DFT results

Na2RuPdAs2 (space group No. 129) | r2SCAN | magnetic moment: 0.00 μB per atom
NaLiMg2As2 (space group No. 115) | r2SCAN+rVV10 | magnetic moment: 0.00 μB per atom
LiBe3AlS5 (space group Pna21) | r2SCAN | magnetic moment: 0.00 μB per atom
NiSnSe (space group Pca21) | r2SCAN+rVV10 | magnetic moment: 0.00 μB per atom